Within r²SCAN+rVV10, an NbOI2-type monolayer of NbOI2 (at +2% biaxial strain, uniform polarization reversal at fixed lattice, s is the path length over all atoms) (remark: not checked against measurements) is found to have an energy relative to the start at s = 0.07 Å of 5.3 meV per 8-atom cell, an energy relative to the start at s = 0.13 Å of 37.0 meV per 8-atom cell, an energy relative to the start at s = 0.21 Å of 68.7 meV per 8-atom cell, an energy relative to the start at s = 0.31 Å of 25.8 meV per 8-atom cell and an energy relative to the start at s = 0.38 Å of 9.9 meV per 8-atom cell.